Q: What does r2SCAN+rVV10 give for Rh on W's site in 2H-WS2 (space group P63/mmc)?
A: The shortest Rh–S bond length, q = -1 is 2.29 angstrom, the rhodium displacement from the lattice site in the -1 charge state is 0.54 angstrom, the shortest Rh–S bond length, q = -2 is 2.29 angstrom and the rhodium displacement from the lattice site in the -2 charge state is 0.61 angstrom.